DFT results

reaction of surface-bound Mo(NH2)Cl with one hydrogen adatom that leaves Mo(NH2) and HCl adsorbed on the Mo/N-terminated (001) face of beta-phase Mo2N by r2SCAN+rVV10//rev-vdW-DF2 (remark: the same calculation in rev-vdW-DF2 missed its lab check; the program warned about an electronic state; the saddle is only one stage's, and another may be higher; DFT didn't follow the whole path) => transition-state energy relative to the separately adsorbed reactants 3.22 eV
Cu interstitial in a-HfSiO4, charge +2, Fermi level at mid-gap, mean over cells' lowest sites by PBEsol on r2SCAN geometries (remark: not checked against measurements; a learned potential made the glass) => solution energy referenced to bulk Cu 2.24 eV, E_sol (ref. free Cu atom) -1.83 eV
elemental tantalum (Ta) (Im-3m), coherent twin interface on the (112) plane, after sliding sideways from the ideal structure, under 3% tensile strain along the plane's normal, counting the work against that constant stress by r²SCAN (remark: rough) => expansion normal to the fault plane 0.05 Å
surface dissociation step AlH2(CH2CHCH2)* + * → AlH(CH2CHCH2)* + H* on Al/Ir-terminated IrAl(110) by rev-vdW-DF2 => Al–H distance in the transition state, breaking bond 2.81 Å, transition-state imaginary-mode wavenumber with immobile slab atoms, sign dropped 408 cm^-1, q_Bader(ads) at the TS 0.90 e, ΔZPE‡ (forward) -0.06 eV
OH/NH-covered β-Si3N4(0001), with 6.0 OH nm⁻² and 6.0 NH nm⁻², reaction O-H* + Hf(NO3)4 → O-Hf(NO3)3* + HNO3, 1.50 nm² cell by rev-vdW-DF2//r2SCAN+rVV10 (remark: r2SCAN+rVV10 missed its lab check on barriers; the slab has a lower form) => ETS relative to the separated reactants -0.45 eV
clean C54-TiSi2(001), O atom (bonded to C, and to Si and Ti of the surface) of intact adsorbed EtCOOH, coverage 0.64 per nm² by r2SCAN ΔSCF on r2SCAN+rVV10 geometries (remark: not checked against measurements; the thin slab distorts; the surface is metastable, as it has a lower form; a bond of the surface opens) => core-level O 1s binding-energy shift (relative to O bonded to C in gaseous EtCOOH, after adding the adsorbate-free surface's work function) -2.21 eV, initial-state part of the O 1s shift (relative to O bonded to C in gaseous EtCOOH, after adding the adsorbate-free surface's work function) 1.25 eV, final-state (screening) part of the O 1s shift (relative to O bonded to C in gaseous EtCOOH, after adding the adsorbate-free surface's work function) -3.46 eV
SiH2(ads) → SiH(ads) + H(ads) on Si-terminated NiSi2(111) by harmonic transition-state theory on RPBE//rev-vdW-DF2 => decadic logarithm of the forward rate coefficient in s⁻¹ at 200 °C 9.7, decadic logarithm of the forward rate coefficient in s⁻¹ at 300 °C 10.3, decadic logarithm of the forward rate coefficient in s⁻¹ at 400 °C 10.7, log10 kb (s⁻¹ per site, unit coverages) at 300 °C 8.9
Ti(N(CH3)2)2(C2H4)Cl adsorbed on Al-terminated Al3Ti(110) by r2SCAN+rVV10//rev-vdW-DF2 (remark: the same calculation in rev-vdW-DF2 missed its lab check) => E_form (ref. Ti(s), CH4(g), NH3(g), HCl(g), H2(g)) 1.79 eV
non-crystalline SiO2 with 4.1 surface OH groups per square nanometer, MoOCl4 adsorbed on a full inhibitor layer of trimethoxy(propyl)silane (bound by Si(nPr)(OMe)3 + H* → SiC5H13O2* + CH4O; 2.8 per nm²), 1.45 nm² cell by transition-state theory on r2SCAN+rVV10 (remark: not checked against measurements; one patch of a glass that a learned potential made; the slab has a lower form; with estimated vibrations) => log10 of the molecular desorption rate constant in s⁻¹ at 250 °C 12.8
bare monoclinic HfO2(-111), surface Hf atom (bonded to 6 O, and to Br of the adsorbate; 1.1 Å below the adsorbate-free surface's top heavy atom) beside intact adsorbed HBr, coverage 0.76 per nm² by PBEsol ΔSCF on r2SCAN+rVV10 geometries (remark: its lab check passed, but had no case like this; at best metastable, as a reacted form is lower; less sure for a transition metal in a compound) => ΔBE(Hf 4f7/2) vs. the substrate peak 0.26 eV
gaseous trifluoromethane (CHF3), F atom (bonded to C; one of 3 alike), isolated molecule by RPBE ΔSCF on r2SCAN+rVV10 geometries => F 1s CEBE (vs. vacuum, calibrated to one measured line) 694.39 eV, F 1s core-level shift with respect to H-bound F in gaseous HF 0.08 eV
Si0.5Ge0.5(100)-(2×1), initially with one Cl on each dimer atom, in which 3.3 Cl per nm² have been swapped for F, 1.23 nm² cell by r2SCAN+rVV10 (remark: one random arrangement of the alloy) => broken back-bond count per simulation cell 0.0
Ag(111) (clean surface), ordered monolayer of the phosphonic acid C18H39O3P (R-PO(OH)2 → RPO3H* + ½ H2, R = octadecyl), 3.97 molecules per nm², 2 per cell by rev-vdW-DF2 (remark: this kind of calculation missed its lab check; such tilts were far too large) => average tilt of the tails away from the perpendicular to the surface 47.5 degrees
4H-carborundum, Si-site vacancy (V_Si), on the hexagonal site of Si, net spin 2 μB at charge 0 and 3 μB at charge -1, in a metastable form at charge 0 by DD-r2SCAN (remark: may be a broken-symmetry spin state; such values missed their lab check) => vertical emission energy for radiative capture of an electron by the defect in charge state 0 1.82 eV, Franck-Condon photoionization energy for electron release from charge -1 2.30 eV, vertical emission energy for recombination of a valence band hole with the defect in charge state -1 1.20 eV, E_opt (vertical), hole photoionization to the valence band from charge 0 1.68 eV
gaseous RhCp(CO)(PF3)⁻, doublet, anion of: carbonyl(cyclopentadienyl)(trifluorophosphine)rhodium by ωB97X-D3(BJ) => shortest center-to-ligand Rh-C distance 1.872 Å, longest Rh–C distance from the central atom to a ligand 2.659 Å, R_Rh–P 2.095 Å, angle at Rh between C and the center of the Cp ring 130 degrees, bond angle ∠(C–Rh–P) 96 degrees, θ(Cp-Rh-P) 133 degrees
5-layer stack of WSe2 in AbA CaC AcA BaB AbA stacking, sites lettered from the bottom, anions in capitals by rev-vdW-DF2 (remark: not checked against measurements) => interlayer gap d between layers 1 and 2 from the bottom, measured between facing atomic planes 3.186 Å, interlayer gap d between layers 2 and 3 from the bottom, measured between facing atomic planes 3.178 Å, interlayer gap d between layers 3 and 4 from the bottom, measured between facing atomic planes 3.186 Å, interlayer gap d between layers 4 and 5 from the bottom, measured between facing atomic planes 3.177 Å
amorphous Si-O-C network in which 9% of the atoms are C and none are H (model stoichiometry Si42C10O64), reaction Si-C + H2 → Si-H + H-C of one molecule with one Si-C bond, at one 1.98 Å bond picked for a low transition state and for a low product, with the attacked Si bonded to 3 O and 1 C, and the leaving C to 4 Si at angles of 108°, 108° and 120° to the bond, with the molecule beside it, before it reacts by r2SCAN+rVV10 (remark: the glass is a bond-switching model) => net Bader charge of the silicon atom under attack 3.09 e, AIM charge on the departing carbon atom -2.77 e, AIM charge on the attacking hydrogen atom from the reactant molecule 0.02 e, Bader charge on the transferred H atom -0.01 e
amorphous Al2O3 with 7.2 OH per nm², reaction O-H* + Mo(NtBu)2(NMe2)2 → O-Mo(NtBu)2(NMe2)* + HNMe2 (Mo(NtBu)2(NMe2)2 = bis(tert-butylimido)bis(dimethylamido)molybdenum) at a full inhibitor layer of bis(dimethylamino)dimethylsilane (bound by SiMe2(NMe2)2 + H* → SiC4H12N* + C2H7N; 1.8 per nm²), 1.11 nm² cell by ωB97M-V//r2SCAN+rVV10 (remark: not checked against measurements; one patch of a glass that a learned potential made; the slab has a lower form) => reaction energy before product desorption, relative to the separated reactants -0.40 eV
fcc aluminium, Be substitutional (Be_Al) by PBEsol (remark: this method missed its lab check) => isotropic elastic dipole (positive for lattice expansion) -3.8 eV
Mg-substituted polar orthorhombic Hf0.5Zr0.5O2 with Mg on 3.12% of cation sites and 1.56% of the O sites vacant to compensate it, (001) film at -3% biaxial strain, one quasi-random Zr16Hf15MgO63 cell by PBEsol (remark: not checked against measurements) => unit-cell parameter a 5.077 Å, b lattice parameter 4.882 Å, c-axis lattice parameter 5.175 Å
the aqueous cleavage of the Si-N bond of Si(NH2)3-N(SiH3)2 (a cluster model of silicon nitride) by HF with H3O⁺, 3 further explicit waters, etchant at 1 mol/L, its parts already together, associative path by ωB97M-V/SMD//B3LYP-D4 (remark: this method missed its lab check) => Gibbs free energy of the reactant complex relative to the separated reactants at 25 °C -22.5 kJ/mol, Gibbs free energy change at 25 °C from the separated reactants to transition state 1 (Si-O bond-forming step) -21.7 kJ/mol, relative free energy ΔG of the adduct IM1 at 25 °C (separated reactants taken as zero) -39.2 kJ/mol, free energy of intermediate 2 (an adduct) with respect to the isolated reactants at 25 °C -89.8 kJ/mol, G(INT3, adduct) − G(separated reactants) at 25 °C -83.8 kJ/mol, free energy of the fourth transition state (forming the Si–F bond) with respect to the isolated reactants at 25 °C -59.0 kJ/mol
HfNiGe (hafnium nickel germanide) (Pnma), r2SCAN structure, axes b < a < c by PBEsol => average carrier speed at the Fermi level 2.68 ×10⁵ m/s
the gas-phase reaction Si3H8 → SiH3SiSiH3 + H2 by transition-state theory on ωB97M(2)//PBE0-D3(BJ) with Lindemann falloff (remark: the same calculation in ωB97M-V missed its lab check on main-group rates; the saddle lies below the separated products) => log10 of the rate constant in s⁻¹ at 300 °C in 100 Pa of N2 -5.1
the gas-phase dissociative electron attachment e⁻ + B2Cl4 → BCl2BCl⁻ + Cl, parent molecule: diboron tetrachloride by r2SCAN-D4//ωB97X-D3(BJ) (remark: not checked against measurements; a ground state's spin is unsure) => thermodynamic threshold (T = 0 K) 3.29 eV
iridium (Ir) (Fm-3m), tellurium on the iridium sublattice at the γus configuration for (111) slip by 1/6[11-2] by PBEsol on r2SCAN geometries (remark: not checked against measurements) => E_seg at the site nearest the fault plane, negative for binding -0.527 eV
a free-standing (001) film of 12 cation layers cut from rutile (P42/mnm) TiO2, bare by one-shot HSE06 on r2SCAN+rVV10 orbitals and geometries (remark: this method missed its lab check; the k-mesh can miss a band edge) => ionization energy from the bulk VBM averaged over both surfaces 6.64 eV
non-crystalline In–Ga–Zn oxide with [In]:[Ga]:[Zn] = 5:1:6, Zn atom (bonded to 4 O; 3.27 Å from the defect) at an O vacancy holding one H (charge -1; as H on metal; the missing O was bonded to 4 In; nearest metals In at 1.7 Å, In at 2.2 Å, In at 2.3 Å, In at 2.6 Å and In at 3.7 Å) by LAK on r2SCAN geometries (remark: such values missed their lab check; a learned potential made the glass; it may ionize in a larger cell; metals trap two of the electrons, and in HSE06 such forms are almost never as stable as charge +1) => C_Q(⁶⁷Zn) -19.0 MHz
pristine GaN(10-10) surface with −3.0% strain applied in the surface plane, reaction Ga(CH3)3(g) → Ga(CH3)2* + CH3* (dissociative adsorption; Ga(CH3)2 goes to the N atom and CH3 to the Ga atom) at two bonded surface atoms (bare Ga and bare N), 1.24 nm² cell by r2SCAN+rVV10 (remark: this method missed its lab check on barriers; no saddle was found; the barrier from the intact adsorbed state is unknown) => reaction barrier referenced to the starting point of the path 0.00 eV
amorphous form of Ga2O3, O vacancy holding one H (charge 0; as H on metal; the missing O was bonded to 3 Ga; nearest metals Ga at 1.8 Å, Ga at 2.0 Å, Ga at 2.1 Å, Ga at 3.2 Å and Ga at 3.4 Å) by r²SCAN (remark: not checked against measurements; a learned potential made the glass; this form is never the stable one in HSE06) => standard deviation of the complete electron paramagnetic resonance line shape from hyperfine coupling to indium, gallium and hydrogen nuclei 85.2 mT, standard deviation σ of the entire In, Ga and H hyperfine pattern in ESR after removing the nucleus with the largest contribution 22.4 mT, unpaired-spin participation ratio relative to the cell size (about 180 atoms) 0.032
the reaction CH2CCHCH* → CHCHCCH* + H* on Rh(111) by harmonic transition-state theory on optB88-vdW//rev-vdW-DF2 (remark: the same calculation in rev-vdW-DF2 missed its lab check on barriers) => decadic logarithm of the forward rate coefficient in s⁻¹ at 200 °C 7.6, decadic logarithm of the forward rate coefficient in s⁻¹ at 300 °C 8.5, decadic logarithm of the forward rate coefficient in s⁻¹ at 400 °C 9.2, log10 kb (s⁻¹ per site, unit coverages) at 300 °C 7.7
amorphous SiOCN containing 11 atomic percent hydrogen (modeled as Si40O40N18C10H14), reaction Si-N + NH3 → Si-NH2 + H-N of one molecule with one Si-N bond, at one 1.8 Å bond picked for a low transition state, with the attacked Si bonded to 1 O, 2 N and 1 C, and the leaving N to 3 Si at angles of 111° and 131° to the bond by transition-state theory on r2SCAN+rVV10 (remark: not checked against measurements; the glass is a bond-switching model; other bonds change too; may be several orders of magnitude too high; rough, as the saddle's unstable mode wasn't resolved; no tunnelling or back reaction) => log10 of the reaction rate per bond in s⁻¹ at 25 °C, in equilibrium with the gas at 1 bar -3.2
clean TiN (100) facet, reaction Ru(PhEt)(Et-chd) → Ru(PhEt)* + Et-chd* (Ru(PhEt)(Et-chd) = (1-ethyl-1,4-cyclohexadiene)(ethylbenzene)ruthenium) at a full inhibitor layer of ethanol (bound by EtOH → C2H5O* + ½ H2; 6.7 per nm²), 1.78 nm² cell, gas at 10 Pa by transition-state theory on rev-vdW-DF2//r2SCAN+rVV10 (remark: not checked against measurements; a surface atom is drawn up, over an unknown barrier; from a constrained structure, not a true saddle; its electronic state is in doubt; with estimated vibrations) => log10 of the rate constant from the adsorbed state in s⁻¹ at 250 °C -52.3